| Formula | Space group | Case | Functional | Remark | Result |
|---|---|---|---|---|---|
| Zr3Co4Ge4 | Immm | - | r²SCAN | - | density 8.03 g/cm³; energy above competing phases -10 meV/atom; cohesive energy 5.28 eV/atom; states at Fermi level 0.39 per eV per atom |
| PbBi2O4 | Cmcm | - | HSE | - | band gap of a free layer in HSE06 2.20 eV |
| TlCd2O2(BO3) | P2/m | (110) surface plane | r²SCAN | may be polar | surface energy 0.97 J/m2 |
| Ti4W8Au3 | I4/mmm | - | r2SCAN, at 300 K with vibrations | - | volume at 300 K with vibrations by r2SCAN 16.24 Å³ per atom |